[r2SCAN-D4//ωB97X-D3(BJ)] the gas-phase ion-pair formation e⁻ + BCl(OH)2 → B(OH)2⁺ + Cl⁻ + e⁻ (remark: not checked against measurements): thermodynamic threshold energy at 0 K = 8.45 eV
[transition-state theory on r2SCAN+rVV10] TiN (100), bare, reaction [C2H5O]* + Ru(tmm)(CO)3 → [C2H5O]Ru(tmm)(CO)2* + CO (Ru(tmm)(CO)3 = tricarbonyl(trimethylenemethane)ruthenium) at a full inhibitor layer of ethanol (bound by EtOH → C2H5O* + ½ H2; 6.7 per nm²), less one molecule per cell,, at a gas pressure of 10 Pa, in a 1.78 nm² simulation cell (remark: not checked against measurements; from a constrained structure, not a true saddle; the final products' energy is unknown; with estimated vibrations): log10 of net reaction events per site per second at 150 °C, disregarding competing reactions = -39.9, log10 of net reaction events per site per second at 250 °C, disregarding competing reactions = -32.7, log10 of net reaction events per site per second at 350 °C, disregarding competing reactions = -27.8
[DFT-HSE06] indium gallium oxide (amorphous, 1 In per 2 Ga), O vacancy holding one H (charge 0; as H on metal; the missing O was bonded to 2 In and 1 Ga; nearest metals Ga at 1.8 Å, In at 2.2 Å, In at 2.3 Å, Ga at 3.0 Å and Ga at 3.4 Å) (remark: not checked against measurements; a learned potential made the glass): E(q) − [E(q+1) + E(q−1)]/2 (positive means charge state q is never stable) = 0.18 eV
[r2SCAN + T-matrix and Boltzmann transport] wurtzite AlN (P63mc), Er on Al's site, neutral, averaged over directions (remark: this method missed its lab check): lattice thermal conductivity (LTC) with 1 × 10^17 defects/cm^3 at T = 300 K = 340 W/m·K, κL at 300 K with 1 × 10¹⁸ defects/cm³ = 316 W/m·K, κph (T = 300 K, n_def = 1 × 10¹⁹ cm⁻³) = 245 W/m·K, κL at 300 K with 1 × 10²⁰ defects/cm³ = 115 W/m·K, lattice thermal conductivity κL (300 K, 1e21 defects/cm³) = 30.0 W/m·K
[LAK on r2SCAN geometries] amorphous In-Ga-Zn oxide (In:Ga:Zn = 1:1:2), O atom (neighbours Ga at 1.88 Å (which has 4 O), Zn at 2.06 Å (4 O), In at 2.11 Å (5 O); 2.51 Å from the defect) at an O vacancy holding two H (charge +1; as two H on metals; the missing O was bonded to 1 Ga and 2 Zn; nearest metals Ga at 1.9 Å, Zn at 2.0 Å, Zn at 2.2 Å, Zn at 3.2 Å and Ga at 3.3 Å) (remark: a learned potential made the glass; the structure isn't a minimum in HSE06; this form is never the stable one in HSE06): ¹⁷O Fermi contact term = -13.1 MHz, oxygen-17 principal hyperfine parameter A of smallest magnitude = 0.0 MHz, ¹⁷O hyperfine tensor eigenvalue of second-largest magnitude = 0.4 MHz, oxygen-17 principal hyperfine parameter A of largest magnitude = -39.7 MHz
[HSE06-D3(BJ)//r2SCAN+rVV10] native copper oxide modeled as Cu2O(100) with 5.6 bridging OH nm⁻², reaction O-[C4H12NSi]* + HfCl4 → O-HfCl3* + [C4H12NSi]Cl at a full inhibitor layer of bis(dimethylamino)dimethylsilane (bound by SiMe2(NMe2)2 + H* → SiC4H12N* + C2H7N; 1.4 per nm²), lateral cell area: 1.43 nm² (remark: not checked against measurements): TS energy relative to separated reactants = 0.57 eV, barrier height measured from the adsorbed state = 2.27 eV, energy of the adsorbed products relative to the separated reactants = -1.03 eV, E(separated products) − E(separated reactants) = -0.05 eV
[LC-ωPBE-D3(BJ)/SMD//B3LYP-D4] reaction of H2O2 with GeH(SiH3)3 in water to give H2O and Ge(OH)(SiH3)3, 1 M undissociated species in pure water, implicit solvent only (remark: checked against only a few measurements): Gibbs free energy of reaction at 25 °C = -340.2 kJ/mol
[DFT-HSE06] 3C-SiC (F-43m), Fe on Si's site, in its lowest form at each charge (remark: not checked against measurements): relaxation volume ΔV_rel of the 0 charge state = 3.3 Å³, rate of change of formation energy with (001) in-plane biaxial tensile strain at charge 0 = -63 meV/%, lowest slope of formation energy vs. tensile strain among defect orientations, uniaxial stress along [110], charge 0 = -56 meV/%, dE_f/dε for uniaxial stress ∥ [110] (ε > 0 in tension, q = 0, max. over orientations) = -10 meV/%
[DFT-HSE06] polar orthorhombic ZrO2 (S.G. 29, Pca21), 6.25% O site vacancies, uncompensated, relaxed lattice, Zr32O60 simulation cell (remark: not checked against measurements): bulk modulus K (VRH) = 194 GPa, modulus of rigidity (Hill average) = 104 GPa
[LAK with a full core hole on r2SCAN geometries] amorphous InGaZnO4, O atom (neighbours Ga at 1.82 Å (which has 4 O), Zn at 1.91 Å (4 O), In at 2.27 Å (6 O); 1.47 Å from the defect) at an O vacancy (charge +2; the missing O was bonded to 1 In and 2 Ga; nearest metals Ga at 1.9 Å, Ga at 2.2 Å, In at 2.3 Å, Zn at 2.8 Å and Zn at 2.9 Å) (remark: such values missed their lab check; a learned potential made the glass): change in oxygen K-edge X-ray absorption onset energy from that of the same atom without the defect = 0.03 eV, O K-edge XAS spectral centroid relative to that of the same atom in the absence of the defect = -0.24 eV
[HSE06-D3(BJ)//r2SCAN+rVV10] α-Al2O3 (0001) surface without adsorbates, etch step PF3(g) → F (on 1 Al) + PF2 (on 1 Al and 1 O) (PF3 breaking its P-F bond), periodic slab with a lateral area of 1.37 nm² (remark: not checked against measurements): barrier height ΔE‡ above the adsorbed pre-reaction complex = 0.42 eV, barrier height relative to the separated reactants = -0.36 eV, energy barrier for the reverse reaction = 1.56 eV
[HSE06 ΔSCF on r2SCAN+rVV10 geometries] amorphous Si3N4 with areal densities of 4.3 × 10¹⁴ NH2/cm² and 4.3 × 10¹⁴ NH/cm², Si atom (bonded to H and 3 Cl, and to N of the surface) of intact adsorbed SiHCl3, adsorbed at a surface density of 0.86 × 10¹⁴ per cm² (remark: not checked against measurements; one small patch, and a learned potential made the glass; the surface is metastable, as it has a lower form): Si 2p3/2 binding energy shift vs. gaseous SiHCl3 (reference Si bonded to H and 3 Cl) = -2.65 eV